First-principles data

crystal, symmetry, system, theory, remark, result
tetragonal CdPd, "P4/mmm, no. 123", (101) surface, RPBE, "on (101), next to Pd", dissociative adsorption barrier of gas-phase H2 (RPBE) 0.65 eV; RPBE transition-state energy for H2 dissociation 0.65 eV
Zr4TlC2Bi3, R-3m, (0001) surface, RPBE, "on (0001), next to Bi and Tl", dissociative adsorption barrier of gas-phase H2 (RPBE) 1.94 eV; RPBE transition-state energy for H2 dissociation 1.94 eV; RPBE energy of H2 fragments coadsorbed on neighboring sites 1.77 eV
monoclinic InCuS2, "Cm, no. 8", (010) surface, RPBE, "on (010), nearest to In and S", dissociative adsorption barrier of gas-phase H2 (RPBE) 0.66 eV; RPBE transition-state energy for H2 dissociation 0.66 eV
tetragonal Hg2Ir3Sc4, "I4/mmm, no. 139", (001) surface, RPBE, "on (001), nearest to Hg", dissociative adsorption barrier of gas-phase H2 (RPBE) 1.83 eV
MnP-type PtGe, -, (011) surface, RPBE, "on (011), next to Pt", dissociative adsorption barrier of gas-phase H2 (RPBE) 0.86 eV; RPBE transition-state energy for H2 dissociation 0.86 eV; RPBE energy of H2 fragments coadsorbed on neighboring sites 0.70 eV
trigonal Cu6Ni8Co, "P-3m1, no. 164", (0001) surface, RPBE, "on (0001), next to Cu", dissociative adsorption barrier of gas-phase H2 (RPBE) 0.79 eV; RPBE transition-state energy for H2 dissociation 0.79 eV; RPBE energy of H2 fragments coadsorbed on neighboring sites 0.18 eV